Calculated properties

At the DFT-r2SCAN level, rhombohedral Mg1 Sn1 [R$\bar{3}$m] shows a reflectance dip wavelength of 520 nm and a reflectance at the dip of 59 %.

According to DFT-r2SCAN, monoclinic Hf1 Ni1 Zn11 [C2/m] has a reflectance dip wavelength of 480 nm and a reflectance at the dip of 53 %.

At the DFT-r2SCAN level, Y2Pt4InGa3 [P-4m2] shows a reflectance dip wavelength of 400 nm and a reflectance at the dip of 36 %.

At the DFT-r2SCAN level, BaMg2Au4Zn [R-3m] shows a reflectance dip wavelength of 580 nm and a reflectance at the dip of 63 %.

According to DFT-r2SCAN, orthorhombic Pt2 Sc1 Zr1 [Cmcm] has a reflectance dip wavelength of 420 nm and a reflectance at the dip of 33 %.

According to DFT-r2SCAN, hexagonal Mg1 Sc1 Zn4 [P6/mmm] has a reflectance dip wavelength of 540 nm and a reflectance at the dip of 49 %.

At the r2SCAN+rVV10 level, orthorhombic Fr1 Pd2 Sb1 [Pmmn] shows a reflectance dip wavelength of 520 nm and a reflectance at the dip of 33 %.

At the DFT-r2SCAN level, orthorhombic Ba1 La1 Zn10 [Pmmm] shows a reflectance dip wavelength of 660 nm and a reflectance at the dip of 60 %.

At the DFT-r2SCAN level, tetragonal Ga4 Pd1 Ru2 [I4/mmm] shows a reflectance dip wavelength of 440 nm and a reflectance at the dip of 37 %.

According to DFT-r2SCAN, hexagonal Ga1 Ir1 Mg2 [P6$_{3}$/mmc] has a reflectance dip wavelength of 670 nm and a reflectance at the dip of 42 %.

At the DFT-r2SCAN level, tetragonal Ag2 Pd1 Zn1 [P4/mmm] shows a reflectance dip wavelength of 400 nm and a reflectance at the dip of 52 %.

According to DFT-r2SCAN, cubic Mg1 Nb1 Rh2 [Fm$\bar{3}$m] has a reflectance dip wavelength of 600 nm and a reflectance at the dip of 41 %.

At the DFT-r2SCAN level, Zr5Ge2Bi2 [Cmce] shows a reflectance dip wavelength of 440 nm and a reflectance at the dip of 40 %.

According to r2SCAN+rVV10, monoclinic Bi2 Pd2 Sr1 [P2$_{1}$/m] has a reflectance dip wavelength of 480 nm and a reflectance at the dip of 30 %.

At the DFT-r2SCAN level, tetragonal Au1 Rh2 Ti1 [P4/mmm] shows a reflectance dip wavelength of 420 nm and a reflectance at the dip of 66 %.

According to DFT-r2SCAN, hexagonal Cu1 In1 Sc1 [P$\bar{6}$m2] has a reflectance dip wavelength of 400 nm and a reflectance at the dip of 34 %.

According to DFT-r2SCAN, LaCuZn [P-6m2] has a reflectance dip wavelength of 400 nm and a reflectance at the dip of 43 %.

At the DFT-r2SCAN level, rhombohedral N1 P1 Pu1 Zn1 [R$\bar{3}$m] shows a reflectance dip wavelength of 580 nm and a reflectance at the dip of 27 %.

At the DFT-r2SCAN level, hexagonal Al1 Ga1 Sc1 [P6$_{3}$/mmc] shows a reflectance dip wavelength of 500 nm and a reflectance at the dip of 47 %.

At the DFT-r2SCAN level, monoclinic Ir1 La4 Pd1 [P2$_{1}$/m] shows a reflectance dip wavelength of 450 nm and a reflectance at the dip of 42 %.

At the DFT-r2SCAN level, tetragonal In1 Mg2 Sc1 [P4/mmm] shows a reflectance dip wavelength of 460 nm and a reflectance at the dip of 44 %.

At the DFT-r2SCAN level, GdAu [Pm-3m] shows a reflectance dip wavelength of 410 nm and a reflectance at the dip of 25 %.

According to r2SCAN+rVV10, tetragonal Ag2 Ba1 In1 Te4 [I$\bar{4}$2m] has a reflectance dip wavelength of 440 nm and a reflectance at the dip of 32 %.

According to DFT-r2SCAN, TiMnRhIr [F-43m] has a reflectance dip wavelength of 610 nm and a reflectance at the dip of 50 %.

According to DFT-r2SCAN, Rb2CaNpO6 [Fm-3m] has a reflectance dip wavelength of 420 nm and a reflectance at the dip of 18 %.

According to DFT-r2SCAN, La3IrPt2Zn3 [P-62m] has a reflectance dip wavelength of 520 nm and a reflectance at the dip of 38 %.

According to DFT-r2SCAN, tetragonal Ge2 La1 Mg1 [I4$_{1}$/amd] has a reflectance dip wavelength of 420 nm and a reflectance at the dip of 49 %.

According to DFT-r2SCAN, rhombohedral Al1 P1 Pd6 Sr2 [R$\bar{3}$m] has a reflectance dip wavelength of 460 nm and a reflectance at the dip of 48 %.

According to DFT-r2SCAN, cubic Ba2 Mg1 Zn1 [Fm$\bar{3}$m] has a reflectance dip wavelength of 700 nm and a reflectance at the dip of 47 %.

According to DFT-r2SCAN, orthorhombic Ag6 Al1 Mg5 [Immm] has a reflectance dip wavelength of 690 nm and a reflectance at the dip of 58 %.

At the DFT-r2SCAN level, tetragonal Al1 Ir2 La1 Zr1 [I$\bar{4}$m2] shows a reflectance dip wavelength of 630 nm and a reflectance at the dip of 45 %.

At the DFT-r2SCAN level, tetragonal In1 Nb3 [P4/mmm] shows a reflectance dip wavelength of 420 nm and a reflectance at the dip of 52 %.